Computed values

r2SCAN with spin–orbit coupling gives Cu2CdSnTe3S (Cm, No. 8) (remark: The undoped crystal's own electrons and holes change the coefficient by 10 μV/K or more up to 10¹⁸ per cm³ at 300 K, up to 10¹⁹ at 600 K and up to 10²⁰ at 900 K, and the second set's often at heavier doping and lower temperature too. Those values, of which some even have their sign reversed, hang on the gap, and on giving electrons and holes the same relaxation time. r2SCAN usually makes a gap too narrow. HSE06 gives these bands a gap of 0.62 eV) an intrinsic carrier concentration at 300 K of 5.7e+17 cm⁻³, an intrinsic carrier concentration at 600 K of 6e+18 cm⁻³ and an intrinsic carrier concentration at 900 K of 2e+19 cm⁻³.
HSE06 with spin–orbit coupling predicts that holes in BaSiF6 (R-3m) has a 900 K Seebeck coefficient when doped to 1e+18 carriers per cubic centimeter of 791 uV/K, a 900 K Seebeck coefficient when doped to 1e+19 carriers per cubic centimeter of 592 uV/K, a 900 K Seebeck coefficient when doped to 1e+20 carriers per cubic centimeter of 395 uV/K and a 900 K Seebeck coefficient when doped to 1e+21 carriers per cubic centimeter of 201 uV/K.
r2SCAN with spin–orbit coupling predicts that La2CuAlS5 (Cmc2_1, No. 36) has an undoped electrical conductivity over relaxation time along the a axis at 900 K of 0.0022 ×10¹⁸ per Ω m s, a b-axis electrical conductivity per relaxation time σ/τ of the undoped material at 900 K of 0.00089 ×10¹⁸ per Ω m s and a σ_cc/τ at zero doping and T = 900 K of 0.0012 ×10¹⁸ per Ω m s.
DFT-r2SCAN gives K2C2O4·H2O (C2/c) (remark: without LO-TO splitting) an ω_max(Γ) of 3375 1/cm.
DFT-r2SCAN gives Ga7BN8 (Cm) a Fröhlich coupling constant α_h of 1.3 and an electron Fröhlich coupling constant of 0.51.
DFT-r2SCAN predicts that Ag2HgGeS4 (Pc) (remark: signs depend on the cell's orientation) has a piezoelectric constant e11 of -0.49 C/m², a piezoelectric constant e12 of 0.36 C/m², a piezoelectric constant e13 of 0.34 C/m², a piezoelectric constant e15 of 0.06 C/m², a piezoelectric constant e24 of -0.07 C/m² and a piezoelectric constant e26 of 0.26 C/m².
r2SCAN+U and HSE06 predicts that VP2O7 (P2_1, No. 4) (remark: signs depend on the cell's orientation) has a piezoelectric constant e14 of 0.01 C/m², a piezoelectric constant e16 of 0.07 C/m², a piezoelectric constant e21 of -0.43 C/m², a piezoelectric constant e22 of -0.01 C/m², a piezoelectric constant e23 of -0.40 C/m² and a piezoelectric constant e25 of -0.07 C/m².
DFT-r2SCAN gives Cu2InAlSe2S2 (P1, No. 1) (remark: signs depend on the cell's orientation) a linear electro-optic coefficient r42 of 1.09 pm/V, a linear electro-optic coefficient r53 of -1.07 pm/V, a linear electro-optic coefficient r23 of 1.05 pm/V, a linear electro-optic coefficient r31 of -0.82 pm/V, a linear electro-optic coefficient r43 of 0.55 pm/V and a linear electro-optic coefficient r22 of 0.54 pm/V.